{"formula": "tetragonal Co-Be compound CoBe2", "sg": "I4/mmm", "xc": "r²SCAN", "density ρ [g/cm3]": 5.13, "energy relative to competing phases [meV/atom]": 27, "crystal binding energy relative to isolated atoms [eV/atom]": 4.30, "DOS at EF [per eV per atom]": 0.28}
{"formula": "monoclinic Cd2Mg2TeS3", "sg": "C2", "xc": "HSEsol", "theoretical bandgap [eV]": 2.61}
{"formula": "tetragonal Mn-Ni compound Mn7Ni9", "sg": "I4/mmm", "xc": "r²SCAN", "modulus of rigidity (G) [GPa]": 90, "modulus of elasticity in tension [GPa]": 228}
{"formula": "orthorhombic manganese iridium silicide MnIrSi", "sg": "Pnma", "xc": "r²SCAN", "modulus of rigidity (G) [GPa]": 92, "modulus of elasticity in tension [GPa]": 235}